DFT results

RPBE run on famatinite Cu3SbS4 (space group No. 121) (remark: on (102)) finished: double layer's capacitance in RPBE = 13.4 μF/cm², potential of zero charge in RPBE = 0.38 V
RPBE run on trigonal Fe2Co3Ge (space group No. 164) (remark: on (0001)) finished: double layer's capacitance in RPBE = 19.2 μF/cm², potential of zero charge in RPBE = -0.47 V